Formula; Case; Method; Remark; Result
ZB GaN containing 33.3% yttrium (cation basis); σ = 0, single SQS configuration, Ga32Y16N48; r2SCAN; not checked against measurements; a lattice parameter 4.748 Å
Mg/Si co-doped rocksalt AlN with 12.5% Mg and 12.5% Si on the cation sites; σ = 0, single SQS configuration, Al36Mg6Si6N48; r2SCAN; not checked against measurements; a lattice parameter 4.049 Å
layered hexagonal (held flat) Al0.75Sc0.25N with Hf on 12.5% of the cation sites and compensating vacancies on 4.17% of the cation sites; stress-free, one quasi-random Al28Sc12Hf6N48 cell; PBEsol; not checked against measurements; "a lattice parameter 3.458 Å; cell length c 4.332 Å"
rock-salt-structured MgO with Mg-site Be substitution (2 in 16 f.u.); +2% biaxially strained (111) film modeled by one SQS, P1 space group, pseudocubic axes ordered a ≤ b ≤ c; r2SCAN+rVV10; not checked against measurements; "unit cell parameter a 4.208 Å; unit cell parameter b 4.209 Å; unit-cell dimension c 4.235 Å; V/f.u. 18.74 Å³; max. cell-angle deviation from 90° 1.6 °"
(Al, H) co-doped rutile TiO2 (1 Ti-site Al and 1 interstitial H in 8 f.u.); lowest-energy config. found, film: (001), biaxial strain: 0%, SG P1, axes: ideal rutile with a ≤ b; r2SCAN+rVV10; not checked against measurements; "unit cell parameter a 4.521 Å; unit cell parameter b 4.637 Å; unit-cell dimension c 2.942 Å; V/f.u. 30.84 Å³; max. cell-angle deviation from 90° 0.8 °"
Cr-doped rocksalt AlN with 4.17% of the cation sites substituted; σ = 0, single SQS configuration, Al46Cr2N48; LDA; not checked against measurements; a lattice parameter 4.015 Å
Pca2_1 HfO2:(La,Sc) with 3.12% La and 3.12% Sc on the cation sublattice and 1.56% charge-compensating V_O on the O sublattice; σ = 0, single SQS configuration, Hf30LaScO63; HSE06; not checked against measurements; "a lattice parameter 5.255 Å; b-axis lattice parameter 5.042 Å; cell length c 5.085 Å"
substoichiometric polar Pca2_1 ZrO2 with uncompensated oxygen vacancies occupying 3.12% of the O sublattice; (001) film under +2% biaxial epitaxial strain, Zr32O62 cell; LDA; not checked against measurements; "a lattice parameter 5.316 Å; b-axis lattice parameter 5.118 Å; cell length c 4.935 Å"
w-AlN:La with La at 33.3% of cation sites; (0001) film, 0% biaxial strain, one Al32La16N48 SQS; PBEsol; not checked against measurements; "a lattice parameter 3.377 Å; cell length c 5.388 Å"
Ca/Zr co-doped rocksalt AlN with 12.5% Ca and 12.5% Zr on the cation sites; σ = 0, single SQS configuration, Al36Ca6Zr6N48; LDA; not checked against measurements; a lattice parameter 4.213 Å
germanium-doped rocksalt AlN, dopant site fraction 12.5%, compensating cation-vacancy site fraction 4.17%; σ = 0, single SQS configuration, Al40Ge6N48; r2SCAN; not checked against measurements; a lattice parameter 4.056 Å
wurtzite GaN with Yb on 16.7% of the cation sites; stress-free, one quasi-random Ga40Yb8N48 cell; r2SCAN+rVV10; not checked against measurements; "a lattice parameter 3.271 Å; cell length c 5.232 Å"
wurtzite ZnO with silicon substituted on 4.17% of cation sites and a compensating cation-vacancy concentration of 4.17% of cation sites; σ = 0, single SQS configuration, Zn44Si2O48; r2SCAN; not checked against measurements; "a lattice parameter 3.225 Å; cell length c 5.195 Å"
zinc blende AlN with Zn on 12.5% of the cation sites and Si on 12.5% of the cation sites; stress-free, one quasi-random Al36Zn6Si6N48 cell; LDA; not checked against measurements; a lattice parameter 4.336 Å
Pca2₁ HfO2 with 9.38% Zn on cation sites, compensated by vacancies on 4.69% of O sites; σ = 0, single SQS configuration, Hf29Zn3O61; HSE06; not checked against measurements; "a lattice parameter 5.204 Å; b-axis lattice parameter 5.036 Å; cell length c 5.069 Å"
Sr5Ti4O13 in the Ruddlesden-Popper structure; (001) film at +3% biaxial strain, space group Cmc21, the ideal Ruddlesden-Popper cell's axes a ≤ b; PBEsol; not checked against measurements; "unit cell parameter a 4.002 Å; unit cell parameter b 4.002 Å; unit-cell dimension c 35.018 Å; V/f.u. 280.47 Å³; mean interoctahedral B–X–B bond angle 168.9 °"